Simulation summary

r²SCAN+rVV10 predicts that Pb4La2SnTe9 (C2/m) has an E_form of -0.75 eV atom⁻¹.

r²SCAN predicts that Tl2Pd (#139) has an E_form of -0.07 eV atom⁻¹.

r²SCANh gives Ag16Cd8SnGe8S31 (P1) an E_form of -0.44 eV atom⁻¹.

HSEsol gives TcIn14MgO24 (#2) an E_form of -1.75 eV atom⁻¹.

r²SCAN predicts that PtBe11Se12 (#43) has an E_form of -0.45 eV atom⁻¹.

r²SCAN predicts that Al4Zn4Mg3Cu5LiSe16 (#1) has an E_form of -0.88 eV atom⁻¹.

PBEsol gives Ni6NbZr (#65) an E_form of -0.37 eV atom⁻¹.

r²SCAN predicts that Pt5Ni21Ta5Te10 (#79) has an E_form of -0.33 eV atom⁻¹.

r²SCAN+rVV10 gives Cs2GaPaSe5 (C2/m) an E_form of -1.35 eV atom⁻¹.

r²SCAN gives TaScS (#129) an E_form of -1.29 eV atom⁻¹.

r²SCAN predicts that ReW2La2SrN9 (#158) has an E_form of -0.98 eV atom⁻¹.

r²SCAN predicts that Ni15Ti4Si (#83) has an E_form of -0.45 eV atom⁻¹.

HSE06+D3 gives GaOCl (Pca21) an E_form of -1.70 eV atom⁻¹.

r²SCANh predicts that Ca3CuGa2P3S (R3m) has an E_form of -1.21 eV atom⁻¹.

r²SCAN gives YPb2Sb2 (R-3m) an E_form of -0.41 eV atom⁻¹.

r²SCAN predicts that Ni6GeSi2 (#189) has an E_form of -0.42 eV atom⁻¹.